Formula & System & Theory & Remark & Bader charge of Ta (ground state) [e] & Bader charge of Ta (with the core hole, counting its charge) [e] \\
\hline
distorted cubic TaN(100) without adsorbates & surface Ta atom (bonded to 5 N, and to O of the adsorbate; 0.7 Å below the adsorbate-free surface's top heavy atom) beside intact adsorbed H2O, adsorbed at a surface density of 0.65 × 10¹⁴ per cm² & r2SCAN on r2SCAN+rVV10 geometries & the thin slab distorts; the surface is metastable, as it has a lower form; at best metastable, as a reacted form is lower & 1.83 & 1.32 \\